bare Ir(111), surface Ir atom (bonded to 9 Ir, and to I and Hf of the adsorbate; 0.1 Å above the adsorbate-free surface's top heavy atom; one of 3 alike) beside intact adsorbed HfI4, coverage 0.98 per nm²
functional: r²SCAN+rVV10
remark: partly dissociated, with a bond stretched by over 18%; at best metastable, as a reacted form is lower
minimum Ir–Ir bond length: 2.69 Å
longest Ir–Ir bond length: 2.77 Å
distance from surface Ir to the bonded I atom of the adsorbate: 2.80 Å
distance from surface Ir to the bonded Hf atom of the adsorbate: 3.17 Å